Calculated properties

MgGeN2 (magnesium germanium nitride) (P3m1), (11-20) face, film thickness 6.5 Å by HSE → electron affinity (EA) 3.7 eV
tetragonal lithium indium oxide(110), film thickness 6.1 Å by TPSS → electron affinity (EA) 3.6 eV